We ran HSE06 on As replacing Ga near the interface of Al2O3 on As-terminated In0.5Ga0.5As(001) (in the In0.5Ga0.5As, 5.5 Å away from interface 1 with Al2O3, top (001) face, arsenic termination) (remark: one site in one model; shallow levels aren't counted) and found that its most stable defect charge state with the Fermi energy at the valence-band maximum of In0.5Ga0.5As is 2 e and its most stable defect charge when the Fermi energy is at the bottom of the In0.5Ga0.5As conduction band is 0.00 e.